First-principles data

non-crystalline In-Zn oxide of metal composition In:Zn = 1:5, O atom (bonded to 2 In and 2 Zn; 3.70 Å from the defect) at an O vacancy (charge +2; the missing O was bonded to 4 Zn; nearest metals Zn at 1.9 Å, Zn at 1.9 Å, Zn at 2.1 Å, Zn at 2.3 Å and Zn at 3.4 Å); HSE06 on r2SCAN geometries (remark: such values missed their lab check; a learned potential made the glass; includes a lasting rearrangement of the glass); electric quadrupole coupling constant C_Q of the O-17 nucleus: -2.51 MHz
non-crystalline In-Zn oxide of metal composition In:Zn = 1:1, O atom (bonded to 3 In and 2 Zn at 2.06 to 2.29 Å), defect-free quenched configuration #6; DFT (r2SCAN) (remark: such values missed their lab check; a learned potential made the glass); electric quadrupole coupling constant C_Q of the O-17 nucleus: 1.24 MHz; η (EFG): 0.27
non-crystalline In-Zn oxide of metal composition In:Zn = 1:2, O atom (bonded to 1 In and 3 Zn; 2.79 Å from the defect) at an O vacancy holding two H (charge 0; as two H on metals; the missing O was bonded to 2 In and 1 Zn; nearest metals Zn at 1.8 Å, In at 1.9 Å, In at 2.4 Å, In at 3.1 Å and Zn at 3.6 Å); HSE06 on r2SCAN geometries (remark: such values missed their lab check; a learned potential made the glass); electric quadrupole coupling constant C_Q of the O-17 nucleus: -3.05 MHz
amorphous In-Ga-Zn oxide (In:Ga:Zn = 1:4:1), O atom (bonded to 1 In, 1 Ga and 1 Zn; 1.77 Å from the defect) at interstitial H (charge -1; as a hydroxyl; nearest metals Ga at 2.3 Å, Zn at 2.6 Å, Ga at 2.6 Å, In at 2.8 Å and Zn at 2.9 Å); HSE06 on r2SCAN geometries (remark: such values missed their lab check; a learned potential made the glass; metals trap two of the electrons, and in HSE06 such forms are almost never as stable as charge +1; includes a lasting rearrangement of the glass); electric quadrupole coupling constant C_Q of the O-17 nucleus: -3.61 MHz
amorphous InGaZnO_x (In/Ga/Zn molar ratio 3/2/1), O atom (bonded to 1 In, 1 Ga and 1 Zn at 1.84 to 2.13 Å), defect-free quenched configuration #4; DFT (r2SCAN) (remark: such values missed their lab check; a learned potential made the glass); electric quadrupole coupling constant C_Q of the O-17 nucleus: 4.30 MHz; η (EFG): 0.05
amorphous Ga-Zn oxide (Ga:Zn = 1:1), O atom (bonded to 2 Ga and 2 Zn at 1.99 to 2.05 Å), defect-free, quenched sample 4; HSE06 on r2SCAN geometries (remark: such values missed their lab check; a learned potential made the glass; the sign means little, as η is near 1); electric quadrupole coupling constant C_Q of the O-17 nucleus: 2.39 MHz
amorphous In-Ga-Zn oxide (In:Ga:Zn = 2:1:3), O atom (bonded to 1 In and 2 Ga at 1.81 to 2.16 Å), defect-free, quenched sample 4; HSE06 on r2SCAN geometries (remark: such values missed their lab check; a learned potential made the glass); electric quadrupole coupling constant C_Q of the O-17 nucleus: 4.70 MHz
amorphous Ga2O3 (a-Ga2O3), O atom (bonded to 3 Ga; 2.59 Å from the defect) at interstitial H (charge +1; as a hydroxyl; nearest metals Ga at 2.4 Å, Ga at 2.5 Å, Ga at 2.5 Å, Ga at 2.6 Å and Ga at 3.0 Å); LAK on r2SCAN geometries (remark: such values missed their lab check; a learned potential made the glass); electric quadrupole coupling constant C_Q of the O-17 nucleus: 5.29 MHz
amorphous InGaZnO_x (In/Ga/Zn molar ratio 2/1/1), O atom (bonded to 4 In; 3.95 Å from the defect) at interstitial H (charge +1; as a hydroxyl; nearest metals Ga at 2.3 Å, In at 2.6 Å, In at 2.8 Å, Ga at 3.1 Å and In at 3.2 Å); HSE06 on r2SCAN geometries (remark: such values missed their lab check; a learned potential made the glass; includes a lasting rearrangement of the glass); electric quadrupole coupling constant C_Q of the O-17 nucleus: -1.46 MHz
amorphous InGaZnO_x (In/Ga/Zn molar ratio 1/2/1), O atom (bonded to 2 In and 2 Zn at 1.96 to 2.10 Å), defect-free quenched configuration #6; HSE06 on r2SCAN geometries (remark: such values missed their lab check; a learned potential made the glass); electric quadrupole coupling constant C_Q of the O-17 nucleus: -2.25 MHz
non-crystalline In-Ga oxide of metal composition In:Ga = 3:1, O atom (bonded to 2 In and 1 Ga at 1.87 to 2.18 Å), defect-free quenched configuration #5; HSE06 on r2SCAN geometries (remark: such values missed their lab check; a learned potential made the glass); electric quadrupole coupling constant C_Q of the O-17 nucleus: 5.03 MHz
amorphous In-Ga-Zn oxide (In:Ga:Zn = 1:3:2), O atom (bonded to 1 In and 3 Zn; 3.14 Å from the defect) at an O vacancy (charge 0; the missing O was bonded to 1 In, 2 Ga and 1 Zn; nearest metals In at 1.6 Å, Ga at 2.0 Å, Zn at 2.1 Å, Ga at 2.2 Å and Zn at 3.6 Å); DFT (r2SCAN) (remark: such values missed their lab check; a learned potential made the glass); electric quadrupole coupling constant C_Q of the O-17 nucleus: -1.63 MHz; η (EFG): 0.31